According to LAK on r2SCAN geometries, an O atom (bonded to 2 In and 2 Zn; 3.37 Å from the defect) at an O vacancy (charge +2; the missing O was bonded to 1 In and 3 Zn; nearest metals Zn at 2.1 Å, Zn at 2.1 Å, In at 2.5 Å, Zn at 2.8 Å and In at 3.3 Å) in amorphous ternary oxide containing indium and zinc in a mole ratio of 1 to 3 (remark: such values missed their lab check; a learned potential made the glass) has a ¹⁷O quadrupolar coupling constant C_Q of 3.46 MHz.
At the r2SCAN level, a Zn atom (bonded to 4 O; 3.77 Å from the defect) at interstitial H (charge -1; as H on metal; nearest metals Zn at 1.6 Å, Ga at 1.7 Å, Ga at 3.5 Å, In at 3.5 Å and In at 3.6 Å) in a-InGaZnO (In:Ga:Zn = 1:1:2) (remark: such values missed their lab check; a learned potential made the glass; usually not the lowest form at this charge) shows a ⁶⁷Zn quadrupolar coupling constant C_Q of 29.9 MHz and an EFG asymmetry parameter η of 0.21.
At the r2SCAN level, a Zn atom (with a share of the trapped electrons; neighbours O at 2.03, 2.06 and 2.06 Å; nearest metal Zn at 2.45 Å; 2.31 Å from the defect) at interstitial H (charge -1; as a hydroxyl; nearest metals Zn at 2.3 Å, Zn at 2.5 Å, Zn at 2.5 Å, Zn at 2.6 Å and Zn at 2.9 Å) in amorphous In-Ga-Zn oxide (In:Ga:Zn = 1:1:4) (remark: a learned potential made the glass; metals trap two of the electrons, and in HSE06 such forms are almost never as stable as charge +1; includes a lasting rearrangement of the glass) shows a change in atomic-sphere s occupancy Δns (same atom, with the defect minus without) of 0.08.
According to RPBE on r2SCAN geometries, Mg substituting for Ru in amorphous Ru72B28 (sample mean, one value per site) (remark: not checked against measurements; a learned potential made the glass; only 1 site gave a value; sites were chosen for an easy hop of the host's atom) has a vacancy exchange barrier with a neighboring Ru vacancy of 0.27 eV.
At the r2SCAN+rVV10 level, the etch step CH3F(g) → CH (on 2 Al and 2 Ru) + F (on 1 Al) + 2 H (each on 1 Al and 2 Ru) (CH3F breaking its C-F bond) on adsorbate-free RuAl(110) (simulation cell with a 1.00 nm² cross-section parallel to the surface) (remark: not checked against measurements; other bonds change too; r2SCAN+rVV10's magnetism here may be an artefact; the saddle may be that of another motion) shows an activation energy from the adsorbed state of 0.56 eV, a transition state energy with respect to the separated reactants of 0.17 eV, a reverse reaction barrier of 3.22 eV and an overall activation barrier (maximum energy increase from any state to a subsequent one) of 0.56 eV.
According to RPBE//rev-vdW-DF2, the reaction HfCpCl3(g) + Si2H6(g) → HfSi(s) + cyclo[CH(SiH3)CHCHCHCH](g) + 3 HCl(g) (remark: this method missed its lab check, putting depositions too far uphill) has a ΔEel for the reaction of 3.73 eV, a reaction free energy at 200 °C with each gas at 1 bar of 2.55 eV, a reaction free energy at 300 °C with each gas at 1 bar of 2.32 eV and a reaction free energy at 400 °C with each gas at 1 bar of 2.09 eV.
At the ωB97X-D3(BJ) level, the gas-phase oxidative addition MoBr4 + HI → MoHBr4I shows a Hirshfeld charge q_Mo in reactant 1 of 0.49 e, a bond distance d(I–H) (reactant 2, reacting bond) of 1.61 Å, an I-H Mayer BO (reacting bond, reactant 2) of 0.99 and a Hirshfeld charge on I in the second reactant of -0.06 e.
According to HSE06 on r2SCAN geometries, an O atom (bonded to 1 Ga and 3 Zn; 2.84 Å from the defect) at an O vacancy holding one H (charge -1; as H on metal; the missing O was bonded to 2 Ga and 1 Zn; nearest metals Ga at 1.7 Å, Ga at 2.0 Å, Zn at 2.2 Å, Ga at 3.6 Å and Ga at 3.6 Å) in amorphous ternary oxide containing gallium and zinc in a mole ratio of 1 to 1 (remark: such values missed their lab check; a learned potential made the glass; metals trap two of the electrons; the sign means little, as η is near 1) has a ¹⁷O quadrupolar coupling constant C_Q of 2.91 MHz.
At the HSE06 level, polar orthorhombic (Pca21) ZrO2 with N on 3.12% of the anion sites and Cl on 3.12% of the anion sites (Zr32O60N2Cl2 supercell, cell shape and volume relaxed to zero stress) shows a direction-averaged clamped-strain static permittivity of 25.7, a clamped static relative permittivity along a (long axis) of 21.9, a strain-clamped static dielectric constant εbb of 27.0 and a static dielectric constant parallel to the polarization axis c at constant strain of 28.2.
At the r2SCAN level, an O atom (bonded to 2 Ga and 2 Zn; 2.65 Å from the defect) at an O vacancy with one H 2.1 Å away (charge +1; as H on metal; the missing O was bonded to 3 Ga; the metals nearest to the vacant site are Ga at 1.9 Å, Ga at 2.2 Å, Ga at 2.4 Å, Zn at 2.6 Å and Zn at 2.7 Å) in amorphous ternary oxide containing gallium and zinc in a mole ratio of 1 to 2 (remark: not checked against measurements; a learned potential made the glass; without the cell's charged background, about 0.2 eV higher per unit of positive charge; with the core hole its sign may differ) shows an initial-state oxygen 1s core-electron binding energy minus its mean value in the film without defects of 0.42 eV and a ΔEB(O 1s, initial state) with respect to the same site in the defect-free cell of 0.23 eV.
At the r2SCAN level, a vacancy of Zr in ZrSiO4 (I41/amd) (net spin 0 μB at charge -2 and 1 μB at charge -3) (remark: a lower electronic state was found; one charge is never the lowest (negative U); the carrier changes its orbital on the way; one vibration describes it poorly; from an extrapolated curve; such barriers missed their lab check, and real ones can be far lower) shows a classical hole capture barrier at charge -3 from the configuration coordinate diagram of 0.02 eV.
According to r2SCAN+rVV10//rev-vdW-DF2, Al(CH2CHCH2)(N(CH3)2)/NiAl(100) (Al-terminated) (remark: the same calculation in rev-vdW-DF2 missed its lab check) has a reaction energy to form it from solid aluminum and gaseous CH4, NH3 and H2 of 2.53 eV.
According to PBEsol ΔSCF on r2SCAN+rVV10 geometries, an N atom (bonded to 2 C and Hf, and to Ga of the surface) of intact adsorbed Hf(NEtMe)4 on OH-terminated amorphous InGaZnO4 (6.9 OH nm⁻²) (coverage 0.43 × 10¹⁴ cm⁻²) (remark: not checked against measurements; one small patch, and a learned potential made the glass; the surface is metastable, as it has a lower form; at best metastable, as a reacted form is lower) has a change in N 1s binding energy from its value for N bonded to 2 C and one Hf in tetrakis(ethylmethylamido)hafnium(IV) vapour of 0.45 eV.
According to DD-r2SCAN, a substitutional W atom in C (No. 227) (total spin moment of 0 μB in the +2 charge state and 1 μB in the +1 charge state) has a generalised configuration coordinate offset ΔQ between the +2 and +1 charge states of 7.16 amu^½ Å and a maximum atomic displacement between charge states +2 and +1 of 0.50 Å.
At the ωB97M-V/C-PCM//B3LYP-D4 level, Ti–N bond cleavage in Ti(OH)3-NHTi(OH)3 (a cluster model of the oxidized titanium nitride surface) by F⁻ in aqueous solution (3 additional explicit water molecules, 1 M etchant, pathway in which the metal first binds the incoming group) (remark: this method missed its lab check; includes the metal's uptake of water; the metal may hold too few waters; forms with a further bridge, which can be much lower, were left out) shows a Gibbs free energy of the reactant complex relative to the separated reactants at 25 °C of -42.8 kJ mol⁻¹, a G(intermediate) − G(separated reactants) at 25 °C (bond intact, new non-aqua ligand on the metal) of -65.8 kJ mol⁻¹ and a ΔG of the product complex vs. separated reactants (25 °C) of -121.0 kJ mol⁻¹.
According to PBEsol, Zn/Zr co-substituted AlN in the layered hexagonal phase, kept flat, with cation-site fractions of 16.7% and 16.7%, respectively (-3% biaxial strain relative to the wurtzite phase's (0001) plane, one Al32Zn8Zr8N48 SQS cell) (remark: not checked against measurements) has an energy above the wurtzite film of 473.0 meV per formula unit.
According to r2SCAN, Be on Al's site next to S on N's site in wurtzite AlN (P63mc) (charge +1, Cs symmetry) has a mean separation of the defect's beryllium atom from 2 neighbouring nitrogen atoms of 1.633 Å and a net μ_spin of 1 μB.
At the rev-vdW-DF2//r2SCAN+rVV10 level, the reaction O(surface) + H2S(g) → S(surface) + H2O(g) on initially bare amorphous Al2O3, after replacing 7.2 O per nm² by S (1.11 nm² cell) (remark: not checked against measurements; a rebuilt layer, which a real surface needn't reach; one patch of a glass that a learned potential made) shows a coverage-averaged reaction energy, 0 → this coverage of 0.61 eV and a mean reaction energy between 5.4 nm⁻² and this coverage of 0.84 eV.
According to DD-PBE0 on HSE06 geometries, Cd on Si's site in 4H-SiC (P63mc) (4H polytype, charge +1, spin 3/2, on the hexagonal site of Si, about C3v symmetry, nucleus: C with 3 Si at 1.86 Å and 1 Cd at 2.18 Å, with the most spin, mean of 4 alike) has an isotropic ¹³C hyperfine coupling constant of 9.73 MHz, a dipolar ¹³C hyperfine coupling constant T (A∥ = a_iso + 2T) of 12.5 MHz and a Voronoi spin population of the atom of 0.427 electrons.
At the r2SCAN level, an interstitial Cl atom in monoclinic Ga2O3 shows a Q_Bader(Cl), q = +3 of 1.04 e and a Q_Bader(Cl), q = +2 of 0.51 e.
According to HSE06 on r2SCAN+rVV10 geometries, a parallel bilayer of GaS in AbbA BccB stacking (under a vertical pressure of 8 GPa, sites lettered from the bottom, anions in capitals) (remark: not checked against measurements) has a calculated energy gap of 2.35 eV.
According to LAK on r2SCAN geometries, the 36 Ga atoms in a-InGaZnO (In:Ga:Zn = 1:3:2) (quenched sample no. 8, free of defects) (remark: such values missed their lab check; a learned potential made the glass) has an avg. ⁷¹Ga QCC magnitude (C_Q, all sites) of 16.2 MHz, an average absolute nuclear quadrupole coupling constant (C_Q) of ⁷¹Ga for the 29 sites with 4-fold oxygen coordination of 17.0 MHz and an average absolute nuclear quadrupole coupling constant (C_Q) of ⁷¹Ga for the 7 sites with 5-fold oxygen coordination of 12.9 MHz.
According to r2SCAN, an O atom (neighbours Zn at 2.05 Å (which has 4 O), In at 2.09 Å (4 O), In at 2.11 Å (5 O); 2.55 Å from the defect) at an O vacancy holding two H (charge 0; as two H on metals; the missing O was bonded to 2 In and 1 Zn; nearest metals Zn at 1.8 Å, In at 1.9 Å, In at 2.4 Å, In at 3.1 Å and Zn at 3.6 Å) in amorphous ternary oxide containing indium and zinc in a mole ratio of 1 to 2 (remark: such values missed their lab check; a learned potential made the glass) has a ¹⁷O quadrupolar coupling constant C_Q of -5.68 MHz and an EFG asymmetry parameter η of 0.84.
At the binary-encounter-Bethe (BEB) theory on G0W0 levels//ωB97X-D3(BJ) level, gaseous CH2Br (name: bromomethyl radical) (remark: not checked against measurements) shows an energy of the electron-impact ionisation cross-section maximum of 65 eV.